First-principles data

Task: estimate the rev-vdW-DF2 result for Ga2S3Te2 (C2/m, #12) (remark: doubtful: the cell and its end members may not have kept one structure).
Answer: Ga2Te5–Ga2S5 mixing energy (C2/m endmembers as reference) -4.774 meV atom⁻¹